DFT results

Cd2SeTe (space group P-4m2), I substituting for Se, 1 in 8 / LDA (remark: doubtful: it includes the strain energy of another functional's geometry) / substitution energy 0.4 eV
L10 NiPt (space group P4/mmm), Au substituting for Pt, 1 in 16 / PBEsol / substitution energy 0.4 eV
selenium (space group P3121, #152), substitutional bismuth dopant, substitution level 1/27 / PET-OMat-S+D3(BJ) (machine-learned potential) / substitution energy 0.0 eV
HgZnTe2 (space group R3m, #160), substitutional aluminum impurity at the zinc site, substitution level 1/7 / PET-MAD-S 1.6 (machine-learned potential) / substitution energy 0.1 eV
aluminum oxychloride (space group Pmmn, #59), substitutional nitrogen impurity at the oxygen site, substitution level 1/8 / rev-vdW-DF2 / substitution energy 5.6 eV
Sn3Se2Te (space group P-3m1, #164), substitutional chlorine impurity at the tellurium site, substitution level 1/4 / PET-OMAD-S (machine-learned potential) / substitution energy -0.5 eV
TiSi (space group Cmmm), Zr substituting for Ti, 1 in 16 / PBE / substitution energy 0.1 eV
In2AlAsSb2 (space group P3m1, #156), substitutional lead impurity at the indium site (next to 1 As and 3 Sb), +2% biaxial strain in the (0001) plane (indexed on the ordered cell), 1 in 8 / r2SCAN (remark: doubtful: it includes the strain energy of another functional's geometry) / substitution energy 1.1 eV
BiSb3Se6, Cd substituting for Sb (site 1 of 3) in a sheet, 1 in 6 / MACE-MPA-0 (machine-learned potential) / substitution energy -0.5 eV
PtTe2, Ta substituting for Pt in a sheet, 1 in 12 / PBE / substitution energy 1.0 eV
Cs2LiInCl4 (space group P4mm, #99), substitutional tellurium impurity at the chlorine site (next to 1 Li), substitution level 1/16 / SCAN (remark: doubtful: it includes the strain energy of another functional's geometry) / substitution energy 3.9 eV
FeNi2 (space group I4/mmm, #139), substitutional manganese impurity at the iron site, substitution level 1/9 / r2SCAN (remark: doubtful: it includes the strain energy of another functional's geometry) / substitution energy 0.0 eV
GaAlAs2 (space group P1), Mg substituting for Al (site 1 of 3), 1 in 6 / revTPSS (remark: doubtful: it includes the strain energy of another functional's geometry) / substitution energy 0.7 eV
HfZr3O8 (space group Pmm2, #25), substitutional niobium impurity at the zirconium site (site 2 of 2), substitution level 1/12 / r2SCAN (remark: doubtful: it includes the strain energy of another functional's geometry) / substitution energy 3.3 eV
CuAu-ordered InGaP2 (space group P-4m2), Cd substituting for In, 1 in 8 / PBEsol+D3(BJ) (remark: doubtful: it includes the strain energy of another functional's geometry) / substitution energy 1.0 eV
Fe5Co3 (space group Im-3m, #229), substitutional nickel impurity at the cobalt site, substitution level 1/12 / PBEsol / substitution energy 0.3 eV
PbSn3O4, substitutional antimony impurity at the lead site in a sheet, substitution level 1/4 / PBEsol / substitution energy 1.6 eV
HfZrN2 (space group P-3m1), Ti substituting for Hf, 1 in 8 / PET-MAD-S 1.6 (machine-learned potential) / substitution energy 0.3 eV
ScInAlN3 (space group P-3m1, #164), substitutional carbon impurity at the nitrogen site (next to 6 In), substitution level 1/24 / MACE-MPA-0+D3(BJ) (machine-learned potential) / substitution energy 2.6 eV
Cd2MgZnS3Te (space group Pm, #6), substitutional thallium impurity at the cadmium site (next to 3 S and 1 Te), substitution level 1/8 / r2SCAN+rVV10 (remark: doubtful: it includes the strain energy of another functional's geometry) / substitution energy 1.6 eV
BiSbTe3 (space group R3m), Ge substituting for Sb, 1 in 7 / LDA (remark: doubtful: it includes the strain energy of another functional's geometry) / substitution energy 0.4 eV
SnSi4Ge5 (space group Cm, #8), substitutional aluminum impurity at the silicon site (site 3 of 4), substitution level 1/12 / revPBE+D3(BJ) (remark: doubtful: it includes the strain energy of another functional's geometry) / substitution energy 0.3 eV
Si2SnGe (space group Pmm2, #25), substitutional antimony impurity at the silicon site (next to 4 Sn), substitution level 1/12 / PBEsol (remark: doubtful) / substitution energy 0.4 eV
B12AsP (space group R3m, #160), substitutional carbon impurity at the boron site (site 1 of 4), substitution level 1/48 / PBEsol / substitution energy 2.8 eV
WMoS3Te (space group P3m1, #156), substitutional phosphorus impurity at the sulfur site (site 3 of 3), substitution level 1/12 / LDA (remark: doubtful: it includes the strain energy of another functional's geometry) / substitution energy 1.5 eV
WHfSe2Te2 (space group P-6m2, #187), substitutional arsenic impurity at the tellurium site, substitution level 1/8 / rev-vdW-DF2 (remark: doubtful: it includes the strain energy of another functional's geometry) / substitution energy 0.6 eV
BiRuO3 (space group R3c, #161), substitutional hafnium impurity at the bismuth site, substitution level 1/6 / PBE (remark: doubtful) / substitution energy -5.3 eV
W3Mo5N8 (space group Cm), V substituting for W (site 1 of 3), 1 in 6 / MACE-MPA-0 (machine-learned potential) (remark: doubtful) / substitution energy -1.6 eV
β-molybdenum digermanide, substitutional tungsten impurity at the molybdenum site, substitution level 1/9 / PBE / substitution energy 0.6 eV
Ga2Al5As5Sb2 (space group Cm), Be substituting for Al (site 1 of 5), 1 in 15 / PBEsol (remark: doubtful) / substitution energy 0.6 eV
Fe7Co (space group Im-3m), Pt substituting for Co, 1 in 4 / LDA / substitution energy 0.2 eV
chalcopyrite zinc silicon arsenide, substitutional antimony impurity at the silicon site, substitution level 1/8 / PET-OMAD-S (machine-learned potential) / substitution energy 1.0 eV